crystal; symmetry; system; theory; remark; result; lab value
Pb3Cl3I2Br; R3, #146; -; r²SCANh; doubtful: it includes the strain energy of another functional's geometry; PbClI–PbClBr mixing energy (P3m1 endmembers as reference) 1.195 meV per atom; -
MgGeP2; I-42d, #122; +2.4% uniaxial strain along [001], other dimensions held; HISS; -; computed E_g^dir 2.544 eV; unstrained MgGeP2 (sphalerite, F-43m): band gap 2.0 eV